{"formula": "N,N'-diisopropylformamidine adsorbed on bare Cu(111)", "case": "undissociated, 0.67 molecules/nm²", "xc": "r²SCAN+rVV10", "distortion energy of the surface on adsorption [eV]": 0.15, "energy cost of distorting the adsorbate from its free geometry to its adsorbed geometry [eV]": 0.32, "adsorbate-slab interaction energy, excluding deformation energies [eV]": -2.03, "dispersion component of the adsorption energy from the nonlocal correlation functional [eV]": -0.65}